r²SCAN run on TaW7 (Im-3m), (211) surface, ending in half a plane of W over TaW3 finished: specific surface energy = 3.88 J/m²
r2SCAN+rVV10 run on BaPdS2(1 1 0) surface (Cmcm), terminated by Ba over S finished: outward relaxation of surface Ba atoms relative to the slab center = -0.31 Å
r²SCAN run on Sb2Sc3Se(0 0 1) surface (Immm), terminated by half a plane of ScSe over Sc finished: outward relaxation of surface Sc atoms relative to the slab center = -0.39 Å, outward relaxation of surface Se atoms relative to the slab center = -0.05 Å
r²SCAN run on PdYb3 (Pnma), dilute Mn impurity (remark: it replaces Pd) finished: solution energy at the solubility limit = 0.43 eV, volume change ΔV = 4.9 Å³ per solute atom, solute magnetic moment = 3.9 μB
HSE06 run on MgHgO2 (R-3m), interstitial Hg finished: (2+/+) thermodynamic transition level above the valence band edge = 2.09 eV, (2+/+) thermodynamic transition level below the conduction band edge = 1.13 eV, (+/0) thermodynamic transition level above the valence band edge = 2.45 eV, (+/0) thermodynamic transition level below the conduction band edge = 0.77 eV, (0/−) thermodynamic transition level above the valence band edge = 2.79 eV, (0/−) thermodynamic transition level below the conduction band edge = 0.42 eV
r2SCAN with HSE06 band edges run on C2CaO6Sr (Pmc2_1), substitutional Cl on the O site, 2b position, fractional coordinates 0.5, 0.15, 0.88, optimal growth conditions for forming the defect (remark: further charges may be stable) finished: energy of defect formation with the Fermi level at the gap centre = 3.19 eV
r²SCAN run on brownmillerite AlCa2MnO5(1 1 0) surface, terminated by half a plane of Mn over CaO finished: workfunction = 2.82 eV
r2SCAN with HSE06 band edges run on AsCd2Na3O6 (C2/m), H in an interstitial position, under the most favorable growth conditions for the defect (remark: further charges may be stable) finished: E_f(q = +1, E_F = E_VBM) = -1.09 eV, E_f(q = -1, E_F = E_VBM) = 4.26 eV
r2SCAN+rVV10 run on CuF3O2(1 0 -2) surface (P2/m), terminated by half a plane of Cu over OF, from the bulk band edges finished: ionisation energy = 8.13 eV
r2SCAN+rVV10 with HSE06 band edges run on CsPo2Sb (P2_1/c), substitutional Sr on the Cs site finished: (+/0) thermodynamic transition level above the valence band edge = 0.74 eV, (+/0) thermodynamic transition level below the conduction band edge = 0.01 eV
r2SCAN with HSE06 band edges run on S3Sc2 (C2/m), Li in an interstitial position finished: (+/0) thermodynamic transition level above the valence band edge = 1.90 eV, (+/0) thermodynamic transition level below the conduction band edge = 0.01 eV
r²SCAN run on Ba2P2TeO9 (P-1), self-trapped electron finished: trapping energy E_trap = 1.51 eV, level position below the CBM = 3.63 eV, lattice deformation energy = 2.12 eV, hopping barrier = 0.69 eV